HSE06 predicts that Mg₃MnSe₄ (Pmn2₁) has a high-frequency dielectric constant ε_∞ of 4.49, a RI of 2.12, a linear birefringence of 0.028, an optical reflectivity at photon energies below E_g of 0.129 and a high-frequency polarizability α_∞ of 26.5 Å³ per formula unit.
HSE06 gives CsAgNpS₃ (Cmcm) a high-frequency dielectric constant ε_∞ of 5.40, a RI of 2.32, a linear birefringence of 0.487, an optical reflectivity at photon energies below E_g of 0.159 and a high-frequency polarizability α_∞ of 23.0 Å³ per formula unit.